At the r²SCAN level, a Ga atom (bonded to 4 O at 1.81 to 1.95 Å) in amorphous InGaZnO4 of low density (5.53 g/cm³) (defect-free, quenched sample 2) (remark: such values missed their lab check; a learned potential made the glass) shows a gallium-71 quadrupolar coupling C_Q of 18.4 MHz and an asymmetry parameter η of the electric field gradient tensor of 0.52.